Computed values

| Formula | Symmetry | Functional | Calculated minimum vertical band gap [eV] |
|---|---|---|---|
| BSe | P-3m1 | vdW-DF3-opt2 | 3.009 |